Computed values

LDA gives Hf3Ta4NbC8 [P2/m] an electronic density of states near the Fermi level (within about 0.4 eV) of 0.281 states/eV per atom.
HISS gives TaNb2WCo8 [P3m1] an electronic density of states near the Fermi level (within about 0.4 eV) of 0.699 states/eV per atom.
r2SCAN predicts that a phosphorus-for-selenium substitution in Ti5Se4 [I4/m] (1/12 substitution) has an electronic density of states near the Fermi level (within about 0.4 eV) of 0.778 states/eV per atom.
OFR2 gives Sc4CNS2 [P2/m] an electronic density of states near the Fermi level (within about 0.4 eV) of 0.256 states/eV per atom.
vdW-DF-cx gives Cd substituting for Al (8-fold site) in ScCu4ZnAl2 [P4/mmm] (1 in 8) an electronic density of states near the Fermi level (within about 0.4 eV) of 0.379 states/eV per atom.
rMS-RPBEl gives an arsenic-for-silicon substitution (site 2 of 2) in dipalladium silicide [P31m] (1/9 substitution) an electronic density of states near the Fermi level (within about 0.4 eV) of 0.193 states/eV per atom.
PBEsol predicts that zinc metal [R-3m] has an electronic density of states near the Fermi level (within about 0.4 eV) of 0.259 states/eV per atom.
r2SCAN gives an indium-for-iron substitution (site 4 of 4) in Fe13Ge3 [Pm-3m] (1/26 substitution) an electronic density of states near the Fermi level (within about 0.4 eV) of 0.588 states/eV per atom, a spin polarization near EF of -39.43 %, a net magnetic moment of the simulation cell (spin only) of 63.72 Bohr magnetons and a maximum site-projected spin moment of 2.922 Bohr magnetons.
HSE06 gives a neutral Mn-on-Pt antisite (4-fold site) in Y2MnPt3Al4 [P-4m2] (30-atom cell) an electronic density of states near the Fermi level (within about 0.4 eV) of 0.471 states/eV per atom, a spin polarization near EF of 2.39 %, a net magnetic moment of the simulation cell (spin only) of 15.47 Bohr magnetons and a maximum site-projected spin moment of 4.136 Bohr magnetons.
optB88-vdW gives LaBCO [P4mm] an electronic density of states near the Fermi level (within about 0.4 eV) of 0.382 states/eV per atom.
HSE06 predicts that Ga3Al3N5As [P3m1] has an electronic density of states near the Fermi level (within about 0.4 eV) of 0.082 states/eV per atom.
HISS predicts that Sb substituting for Ge in Ni5SnGe [P4/mmm] (1 in 4) has an electronic density of states near the Fermi level (within about 0.4 eV) of 0.190 states/eV per atom.
GFN1-xTB (tight binding) gives a neutral zirconium vacancy defect (3-fold site) in Zr5S2 [P-1] (28-atom host supercell) an electronic density of states near the Fermi level (within about 0.4 eV) of 3.046 states/eV per atom.
r2SCAN predicts that a cadmium-for-magnesium substitution (site 1 of 2) in Mg3Pt12Ge [P4/mmm] (1/6 substitution) has an electronic density of states near the Fermi level (within about 0.4 eV) of 0.674 states/eV per atom.
r2SCAN gives Y4PtAu3 [Pmm2] an electronic density of states near the Fermi level (within about 0.4 eV) of 0.648 states/eV per atom.
r2SCAN+rVV10 predicts that Hf2Ni9Al [P4/mmm] has an electronic density of states near the Fermi level (within about 0.4 eV) of 0.622 states/eV per atom.